DFT results

ordered Hf₀.₅Zr₀.₅Si(100) slab (No. 14), 12.2 Å thin film / PBEsol / surface energy σ: 2.18 J/m²
LiSi₂N₃(110) slab (No. 36), 9.1 Å thin film / LDA / surface energy σ: 1.99 J/m²